DFT results

We ran DFT (LDA) on a neutral Al-on-P antisite (next to 1 Al and 3 In) in InAlPAs (space group R3m) (32 atoms per supercell) (remark: doubtful) and found that its M_tot per cell is 0.213 Bohr magnetons and its largest atomic spin magnetic moment is 0.058 Bohr magnetons. When a neutral Cd vacancy (site 1 of 6) in Cd₈S₅SeTe₂ (space group Pmm2) (32 atoms per supercell) is calculated with DFT-PBEsol (remark: doubtful: the moment doesn't fit the electron count, so bands are partly filled on this k-mesh), the M_tot per cell is 0.727 Bohr magnetons and the largest atomic spin magnetic moment is 0.155 Bohr magnetons. We ran optB86b-vdW on a neutral W-on-Y antisite in LiYW₂O₈ (space group P2/c) (48 atoms per supercell) and found that its M_tot per cell is 2.999 Bohr magnetons and its largest atomic spin magnetic moment is 1.992 Bohr magnetons. We ran DFT-PBEsol on a neutral N vacancy (site 2 of 3) in Al₄N₃P (space group Pm) (32 atoms per supercell) (remark: doubtful: the moment doesn't fit the electron count, so bands are partly filled on this k-mesh) and found that its M_tot per cell is 0.777 Bohr magnetons and its largest atomic spin magnetic moment is 0.048 Bohr magnetons. When C incorporated on the O sublattice (next to 2 Ni and 1 W) in wolframite NiWO₄ (substitution level 1/16) is calculated with r2SCAN+rVV10 (remark: not the ground state), the M_tot per cell is 8 Bohr magnetons and the largest atomic spin magnetic moment is 1.693 Bohr magnetons. We ran r2SCAN+D3(BJ) on In₇GaGeP₇ (space group P1) (widely separated impurity pair) (remark: doubtful) and found that its M_tot per cell is 0.228 Bohr magnetons and its largest atomic spin magnetic moment is 0.065 Bohr magnetons. We ran rVV10 on Si incorporated on the Bi sublattice in tetradymite Bi₂Te₂S (substitution level 1/14) and found that its M_tot per cell is 0.926 Bohr magnetons and its largest atomic spin magnetic moment is 0.180 Bohr magnetons. We ran DFT-r2SCAN on a substitutional Ti atom in hcp Fe (space group P6₃/mmc) (substitution level 1/36) (remark: doubtful: the cells may be in different spin or electronic states, so their differences needn't come from the stated change) and found that its M_tot per cell is 87.77 Bohr magnetons. We ran HSEsol on Ni incorporated on the Cu sublattice in Sr₂CuCrO₃S (space group P4/nmm) (dopant: Ni, 25%) and found that its M_tot per cell is 13 Bohr magnetons and its largest atomic spin magnetic moment is 2.482 Bohr magnetons. When Li incorporated on the Si sublattice in SiO₂ (space group I4̄2d) (dopant: Li, 12.5%) is calculated with DFT (LDA), the M_tot per cell is 3 Bohr magnetons and the largest atomic spin magnetic moment is 0.585 Bohr magnetons. When Pb incorporated on the Ga sublattice in Cu₂Ga₂S₃Te (space group C2) (substitution level 1/8) is calculated with DFT-PBEsol (remark: doubtful), the M_tot per cell is 0.408 Bohr magnetons and the largest atomic spin magnetic moment is 0.052 Bohr magnetons. When a neutral Cu-on-S antisite in Cu3VS2Te2 (space group Cmm2) (32-atom cell) is calculated with DFT-PBEsol, the M_tot per cell is 1 Bohr magnetons and the largest atomic spin magnetic moment is 0.567 Bohr magnetons.